* Cu in Fm-3m, solute Al on the (111) surface, unreconstructed, with the B step (close-packed, with a triangular microfacet), on the vicinal (332) surface with terraces 11.7 Å wide, one Al per 7.6 Å of step: PBEsol (remark: not checked against measurements; sensitive to the k-mesh; the binding is too near zero to tell its sign) binding energy to the step (from its best terrace site to its best step site, positive if it gathers at steps) -0.05 eV, change in the step energy per length (on moving the Al from the terrace to the step) 6 meV/Å, log10 of the ratio of its best step site's occupancy to its best terrace site's (dilute Boltzmann estimate at 25 °C) -0.8, log10 of the ratio of its best step site's occupancy to its best terrace site's (dilute Boltzmann estimate at 200 °C) -0.5, log10 of the ratio of its best step site's occupancy to its best terrace site's (dilute Boltzmann estimate at 400 °C) -0.4
* Ru in P63/mmc, #194, adsorbed atomic C on the (0001) surface, unreconstructed vicinal (01-19) surface, close-packed A-type step (square microfacet), alternating A and B steps, average terrace width 10.5 Å, one C per 8.1 Å of step length: RPBE on rescaled PBEsol geometries (remark: not checked against measurements; the binding is too near zero to tell its sign) binding energy to the step (from its best terrace site to its best step site, positive if it gathers at steps) 0.03 eV, change in the step energy per length (on moving the C from the terrace to the step) -4 meV/Å, log10 of the ratio of its best step site's occupancy to its best terrace site's (dilute Boltzmann estimate at 25 °C) 0.6, log10 of the ratio of its best step site's occupancy to its best terrace site's (dilute Boltzmann estimate at 200 °C) 0.4, log10 of the ratio of its best step site's occupancy to its best terrace site's (dilute Boltzmann estimate at 400 °C) 0.2
* Mo in Im-3m, #229, adsorbed atomic N on the (110) surface, unreconstructed vicinal (5 4 -1) surface, steps along [1-11], terrace width 11.5 Å, one N atom per 8.1 Å of step length: PBEsol (remark: not checked against measurements) binding energy to the step (from its best terrace site to its best step site, positive if it gathers at steps) -0.12 eV, change in the step energy per length (on moving the N from the terrace to the step) 15 meV/Å, log10 of the ratio of its best step site's occupancy to its best terrace site's (dilute Boltzmann estimate at 25 °C) -2.1, log10 of the ratio of its best step site's occupancy to its best terrace site's (dilute Boltzmann estimate at 200 °C) -1.3, log10 of the ratio of its best step site's occupancy to its best terrace site's (dilute Boltzmann estimate at 400 °C) -0.9
* Ni in Fm-3m, #225, adsorbed atomic S on the (111) surface, unreconstructed vicinal (332) surface, close-packed B-type steps (triangular microfacet), terrace width 11.3 Å, one S atom per 7.3 Å of step length: r²SCAN+rVV10 on rescaled PBEsol geometries (remark: not checked against measurements; a single point with large forces left, so relaxing it would change the energy) binding energy to the step (from its best terrace site to its best step site, positive if it gathers at steps) 0.36 eV, change in the step energy per length (on moving the S from the terrace to the step) -49 meV/Å, log10 of the ratio of its best step site's occupancy to its best terrace site's (dilute Boltzmann estimate at 25 °C) 6.1, log10 of the ratio of its best step site's occupancy to its best terrace site's (dilute Boltzmann estimate at 200 °C) 3.8, log10 of the ratio of its best step site's occupancy to its best terrace site's (dilute Boltzmann estimate at 400 °C) 2.7